Computed values

Calculations on the gas-phase oxidative addition MoI4 + NH3 → MoH(NH2)I4 with ωB97X-D3(BJ) yield a q(Mo) (Hirshfeld, reactant 1) of 0.34 e, a length of the reacting N–H bond in the second reactant of 1.01 Å, a Mayer bond order in reactant 2 of the N–H bond involved in the reaction of 1.00 and a Hirshfeld charge on N in the second reactant of -0.33 e.
Calculations on the gas-phase reaction MoO2Br2 + SiH(NH2)3 → MoH(O)(OSi(NH2)3)Br2 (second reactant: a molecular model of a hydride on nitride; surface modeled: silicon nitride) with ωB97X-D3(BJ) yield a q(Mo) (Hirshfeld, reactant 1) of 0.83 e, a length of the reacting Si–H bond in the second reactant of 1.49 Å, a Mayer bond order in reactant 2 of the Si–H bond involved in the reaction of 0.95 and a Hirshfeld charge on Si in the second reactant of 0.42 e.
With ωB97X-D3(BJ), we obtain for vapor-phase HCl addition to MoO2Cl2 producing MoO(OH)Cl3 a q(Mo) (Hirshfeld, reactant 1) of 0.89 e, a length of the reacting H–Cl bond in the second reactant of 1.28 Å and a Mayer bond order in reactant 2 of the H–Cl bond involved in the reaction of 0.99.
With ωB97X-D3(BJ), we obtain for the gas-phase oxidative addition MoCp2 + SiH2Cl2 → Mo(SiH2Cl)Cp2Cl a q(Mo) (Hirshfeld, reactant 1) of 0.36 e, a length of the reacting Si–Cl bond in the second reactant of 2.04 Å, a Mayer bond order in reactant 2 of the Si–Cl bond involved in the reaction of 1.18 and a Hirshfeld charge on Si in the second reactant of 0.35 e.
With ωB97X-D3(BJ), we obtain for vapor-phase HI addition to MoO2Cl2 producing MoO(OH)Cl2I a q(Mo) (Hirshfeld, reactant 1) of 0.89 e, a length of the reacting H–I bond in the second reactant of 1.61 Å and a Mayer bond order in reactant 2 of the H–I bond involved in the reaction of 0.99.
With ωB97X-D3(BJ), we obtain for the gas-phase reaction MoCp2 + SiH3OH → MoH(OSiH3)Cp2 (second reactant: a molecular model of a lone silanol, in its smallest model; surface modeled: silica) a q(Mo) (Hirshfeld, reactant 1) of 0.36 e, a length of the reacting H–O bond in the second reactant of 0.96 Å and a Mayer bond order in reactant 2 of the H–O bond involved in the reaction of 0.94.
With ωB97X-D3(BJ), we obtain for the gas-phase reaction Mo(cyclo[CH2CHCHCHCHCHCH])(CO)2 + Si(OH)(NH2)3 → MoH(cyclo[CH2CHCHCHCHCHCH])(OSi(NH2)3)(CO)2 (second reactant: a molecular model of a silanol on nitride; surface modeled: silicon nitride) a q(Mo) (Hirshfeld, reactant 1) of 0.37 e, a length of the reacting H–O bond in the second reactant of 0.96 Å and a Mayer bond order in reactant 2 of the H–O bond involved in the reaction of 0.94.
With ωB97X-D3(BJ), we obtain for the gas-phase addition MoO2Br2 + BCl3 → MoO(BCl2O)Br2Cl a q(Mo) (Hirshfeld, reactant 1) of 0.83 e, a length of the reacting B–Cl bond in the second reactant of 1.74 Å, a Mayer bond order in reactant 2 of the B–Cl bond involved in the reaction of 1.33 and a Hirshfeld charge on B in the second reactant of 0.16 e.
Calculations on the gas-phase reaction MoO2Br2 + B(OH)(OSiH3)2 → MoO(OB(OSiH3)2)(OH)Br2 (second reactant: a molecular model of boron's hydroxyl; surface modeled: silica) with ωB97X-D3(BJ) yield a q(Mo) (Hirshfeld, reactant 1) of 0.83 e, a length of the reacting H–O bond in the second reactant of 0.96 Å and a Mayer bond order in reactant 2 of the H–O bond involved in the reaction of 0.91.
Calculations on the gas-phase reaction Mo(MeCp)(CO)(NO) + Si(NH2)4 → MoH(NHSi(NH2)3)(MeCp)(CO)(NO) (second reactant: a molecular model of an amino group; surface modeled: silicon nitride) with ωB97X-D3(BJ) yield a q(Mo) (Hirshfeld, reactant 1) of 0.43 e, a length of the reacting H–N bond in the second reactant of 1.01 Å and a Mayer bond order in reactant 2 of the H–N bond involved in the reaction of 0.95.
Calculations on the gas-phase oxidative addition MoCp(CO)(NO) + HCl → MoHCpCl(CO)(NO) with ωB97X-V yield a q(Mo) (Hirshfeld, reactant 1) of 0.43 e.
With ωB97X-D3(BJ), we obtain for the gas-phase reaction MoOF4 + Si(NH2)(OSiH3)3 → Mo(NHSi(OSiH3)3)(OH)F4 (second reactant: a molecular model of an amino group on oxide; surface modeled: silicon oxynitride) a q(Mo) (Hirshfeld, reactant 1) of 1.13 e, a length of the reacting H–N bond in the second reactant of 1.01 Å and a Mayer bond order in reactant 2 of the H–N bond involved in the reaction of 0.93.
Calculations on the gas-phase oxidative addition Mo(CH2CHCH2)Cp(CO) + SiH4 → MoH(CH2CHCH2)(SiH3)Cp(CO) with ωB97X-D3(BJ) yield a q(Mo) (Hirshfeld, reactant 1) of 0.43 e, a length of the reacting Si–H bond in the second reactant of 1.48 Å, a Mayer bond order in reactant 2 of the Si–H bond involved in the reaction of 0.96 and a Hirshfeld charge on Si in the second reactant of 0.29 e.
Calculations on the gas-phase oxidative addition of HCl to MoI4 to form MoHClI4 with ωB97X-D3(BJ) yield a q(Mo) (Hirshfeld, reactant 1) of 0.34 e, a length of the reacting Cl–H bond in the second reactant of 1.28 Å, a Mayer bond order in reactant 2 of the Cl–H bond involved in the reaction of 0.99 and a Hirshfeld charge on Cl in the second reactant of -0.13 e.
Calculations on the gas-phase reaction Mo(CO)5 + Si(OH)(CH3)(OSiH3)2 → MoH(OSi(CH3)(OSiH3)2)(CO)5 (second reactant: a molecular model of a silanol beside a methyl; surface modeled: a low-k organosilicate) with ωB97X-D3(BJ) yield a q(Mo) (Hirshfeld, reactant 1) of 0.27 e, a length of the reacting H–O bond in the second reactant of 0.96 Å and a Mayer bond order in reactant 2 of the H–O bond involved in the reaction of 0.93.
With ωB97X-D3(BJ), we obtain for the gas-phase oxidative addition Mo(CO)5 + CH3OH → MoH(CH3O)(CO)5 a q(Mo) (Hirshfeld, reactant 1) of 0.27 e, a length of the reacting O–H bond in the second reactant of 0.96 Å, a Mayer bond order in reactant 2 of the O–H bond involved in the reaction of 0.98 and a Hirshfeld charge on O in the second reactant of -0.26 e.
Calculations on vapor-phase N2H4 addition to MoOCl4 producing Mo(NH2NH)(OH)Cl4 with ωB97X-D3(BJ) yield a q(Mo) (Hirshfeld, reactant 1) of 0.82 e, a length of the reacting H–N bond in the second reactant of 1.02 Å and a Mayer bond order in reactant 2 of the H–N bond involved in the reaction of 0.99.
Calculations on vapor-phase Si2H6 addition to MoO2Cl2 producing Mo(SiH3O)2Cl2 with ωB97X-D3(BJ) yield a q(Mo) (Hirshfeld, reactant 1) of 0.89 e, a reacting Si–Si bond distance in reactant 2 of 2.33 Å, a Mayer bond order of the reacting Si–Si bond in the second reactant of 0.95 and a Hirshfeld charge of the reacting Si atom in the second reactant of 0.2 e.
With ωB97X-D3(BJ), we obtain for vapor-phase N2H4 addition to MoO2Br2 producing MoO(NH2NH)(OH)Br2 a q(Mo) (Hirshfeld, reactant 1) of 0.83 e, a length of the reacting H–N bond in the second reactant of 1.02 Å and a Mayer bond order in reactant 2 of the H–N bond involved in the reaction of 0.99.
Calculations on the gas-phase reaction Mo(cyclo[CH2CHCHCHCHCHCH])(CO)2 + cyclo[NHSiH2NHSiH2] → MoH(cyclo[CH2CHCHCHCHCHCH])(cyclo[NSiH2NHSiH2])(CO)2 (second reactant: a molecular model of a silazane ring of two Si; surface modeled: silicon nitride) with ωB97X-D3(BJ) yield a q(Mo) (Hirshfeld, reactant 1) of 0.37 e.
With ωB97X-D3(BJ), we obtain for the gas-phase reaction MoOF4 + SiH3OH → Mo(OSiH3)(OH)F4 (second reactant: a molecular model of a lone silanol, in its smallest model; surface modeled: silica) a q(Mo) (Hirshfeld, reactant 1) of 1.13 e, a length of the reacting H–O bond in the second reactant of 0.96 Å and a Mayer bond order in reactant 2 of the H–O bond involved in the reaction of 0.94.
Calculations on the gas-phase reaction MoOF4 + Si(OH)(OSiH3)3 → Mo(OSi(OSiH3)3)(OH)F4 (second reactant: a molecular model of a lone silanol; surface modeled: silica) with ωB97X-D3(BJ) yield a q(Mo) (Hirshfeld, reactant 1) of 1.13 e, a length of the reacting H–O bond in the second reactant of 0.96 Å and a Mayer bond order in reactant 2 of the H–O bond involved in the reaction of 0.93.
Calculations on vapor-phase SiH4 addition to MoO2Br2 producing MoO(SiH3)(OH)Br2 with ωB97X-D3(BJ) yield a q(Mo) (Hirshfeld, reactant 1) of 0.83 e, a length of the reacting H–Si bond in the second reactant of 1.48 Å and a Mayer bond order in reactant 2 of the H–Si bond involved in the reaction of 0.96.
With ωB97X-D3(BJ), we obtain for vapor-phase CH3OH addition to MoO2I2 producing MoO(CH3O)(OH)I2 a q(Mo) (Hirshfeld, reactant 1) of 0.75 e, a length of the reacting H–O bond in the second reactant of 0.96 Å and a Mayer bond order in reactant 2 of the H–O bond involved in the reaction of 0.98.
Calculations on the gas-phase oxidative addition MoCp2 + H2O → MoHCp2(OH) with ωB97X-D3(BJ) yield a q(Mo) (Hirshfeld, reactant 1) of 0.36 e, a length of the reacting O–H bond in the second reactant of 0.96 Å, a Mayer bond order in reactant 2 of the O–H bond involved in the reaction of 1.00 and a Hirshfeld charge on O in the second reactant of -0.33 e.
Calculations on vapor-phase HCl addition to MoO2F2 producing MoO(OH)ClF2 with ωB97X-D3(BJ) yield a q(Mo) (Hirshfeld, reactant 1) of 1.10 e, a length of the reacting H–Cl bond in the second reactant of 1.28 Å and a Mayer bond order in reactant 2 of the H–Cl bond involved in the reaction of 0.99.
With ωB97X-D3(BJ), we obtain for the gas-phase reaction MoO2Br2 + HOSiH2OSiH2OH → MoO(OSiH2OSiH2OH)(OH)Br2 (second reactant: a molecular model of a pair of neighbouring silanols; surface modeled: silica) a q(Mo) (Hirshfeld, reactant 1) of 0.83 e, a H-O distance (shorter reacting bond in the second reactant) of 0.96 Å, a H-O Mayer bond order (shorter reacting bond in the second reactant) of 0.94, a H-O distance (longer reacting bond in the second reactant) of 0.97 Å and a H-O Mayer bond order (longer reacting bond in the second reactant) of 0.93.
With ωB97X-D3(BJ), we obtain for vapor-phase H2 addition to MoO2Br2 producing MoH(O)(OH)Br2 a q(Mo) (Hirshfeld, reactant 1) of 0.83 e, a reacting H–H bond distance in reactant 2 of 0.76 Å and a Mayer bond order of the reacting H–H bond in the second reactant of 1.00.
Calculations on the gas-phase oxidative addition Mo(CH2CHCH2)Cp(CO) + HCl → MoH(CH2CHCH2)CpCl(CO) with ωB97X-D3(BJ) yield a q(Mo) (Hirshfeld, reactant 1) of 0.43 e, a length of the reacting Cl–H bond in the second reactant of 1.28 Å, a Mayer bond order in reactant 2 of the Cl–H bond involved in the reaction of 0.99 and a Hirshfeld charge on Cl in the second reactant of -0.13 e.
With ωB97X-D3(BJ), we obtain for the gas-phase oxidative addition of NH3 to MoBr4 to form MoH(NH2)Br4 a q(Mo) (Hirshfeld, reactant 1) of 0.49 e, a length of the reacting N–H bond in the second reactant of 1.01 Å, a Mayer bond order in reactant 2 of the N–H bond involved in the reaction of 1.00 and a Hirshfeld charge on N in the second reactant of -0.33 e.
With ωB97X-D3(BJ), we obtain for the gas-phase addition MoOCl3 + H2 → MoH(OH)Cl3 a q(Mo) (Hirshfeld, reactant 1) of 0.76 e, a reacting H–H bond distance in reactant 2 of 0.76 Å and a Mayer bond order of the reacting H–H bond in the second reactant of 1.00.
With ωB97X-D3(BJ), we obtain for the gas-phase oxidative addition Mo(CH2CHCH2)Cp(CO) + Si2H6 → Mo(CH2CHCH2)(SiH3)2Cp(CO) a q(Mo) (Hirshfeld, reactant 1) of 0.43 e, a reacting Si–Si bond distance in reactant 2 of 2.33 Å, a Mayer bond order of the reacting Si–Si bond in the second reactant of 0.95 and a Hirshfeld charge of the reacting Si atom in the second reactant of 0.2 e.